Calculated properties

| Compound | Case | Method | Remark | Result |
|---|---|---|---|---|
| the aqueous cleavage of the Ge-N bond of GeF3-NH2 (a cluster model of the oxidised surface of a nitride of Ge) by HF2⁻ | 3 further explicit waters, etchant at 1 mol/L, associative path | ωB97M-V/SMD//B3LYP-D4 | this method missed its lab check; no saddle was found, so a constrained structure stands in for it | Gibbs energy of the first transition state relative to the separated reactants (Ge-O forms, 25 °C) 30.3 kJ/mol |
| the aqueous cleavage of the Si-H bond of SiH2(OH)-H by HF2⁻ | 3 further explicit waters, etchant at 1 mol/L, associative path | ωB97M-V/C-PCM//B3LYP-D4 | this method missed its lab check | Gibbs energy of the reactant complex relative to the separated reactants (25 °C) 21.4 kJ/mol; Gibbs energy of the first transition state relative to the separated reactants (Si-F forms, 25 °C) 44.6 kJ/mol; Gibbs energy of the intermediate relative to the separated reactants (adduct, 25 °C) 23.5 kJ/mol; Gibbs energy of the second transition state relative to the separated reactants (Si-H breaks and H transfer, 25 °C) 52.2 kJ/mol; Gibbs energy of the product complex relative to the separated reactants (25 °C) -93.3 kJ/mol |
| amorphous mixed oxide of indium, gallium and zinc in the atomic proportions 1:3:2 | H atom (neighbours Ga at 1.55 Å (which has 3 O); nearest O at 2.48 and 2.64 Å) at an O vacancy with one H 3.8 Å away (charge -1; as H on metal; the missing O was bonded to 3 Ga; the metals nearest to the vacant site are Ga at 1.4 Å, In at 2.1 Å, Zn at 2.4 Å, Ga at 3.3 Å and Ga at 3.4 Å) | HSE06 on r²SCAN geometries | such values missed their lab check, which had only other elements; a learned potential made the glass; metals trap two of the electrons, and in HSE06 such forms are almost never as stable as charge +1 | quadrupole coupling C_Q of ²H 0.075 MHz; field-gradient asymmetry η 0.09 |
| an O vacancy with added 2 H near the interface of SiO2 on the polar faces of 4H-SiC (model 3) | 0.8 Å into the amorphous SiO2 from interface 1, the Si face, (0001), of 4H-SiC against SiO2 | HSE06 | one site in one model | net spin moment (charge state +2) 0.00 μB |